Calculated properties

Formula & Symmetry & Method & Result \\
\hline
nickel ruthenium arsenide NiRu3As4 & #6 & r2SCAN & permittivity at 633 nm (ε1) 9.6; permittivity at 633 nm (ε2) 20 \\
W2P3O12 & #148 & r2SCAN+U & field gradient Vzz (P) 2.10 ×10²¹ V/m²; field gradient's asymmetry (P) 0.52 \\